Formula & Space group & Theory & Colour CIELAB (L*) & Colour CIELAB (a*) & Colour CIELAB (b*) & Colour CIELAB (C*) \\
\hline
TiNiPtIn & F$\bar{4}$3m & r2SCAN & 75 & 3 & -2 & 4 \\
Li$_2$ScSbO & P4/mmm & r2SCAN & 66 & -1 & -1 & 1 \\
SrInGa$_2$ & Pnma & r2SCAN & 81 & -1 & 0.00 & 1 \\
Sr$_3$Ni$_2$In$_3$ & C2/m & r2SCAN & 78 & 0.00 & 3 & 3 \\